DFT results

| Formula | Symmetry | Method | Shear modulus (Hill average) [GPa] | Young's modulus (Hill average) [GPa] | Elastic constant C11 [GPa] | Elastic constant C12 [GPa] | Elastic constant C13 [GPa] | Elastic constant C33 [GPa] |
|---|---|---|---|---|---|---|---|---|
| UCo₂P₂ | P4/nmm, no. 129 | PBEsol | 93.13 | 244.2 | 333.5 | 134.2 | 167.7 | 335.3 |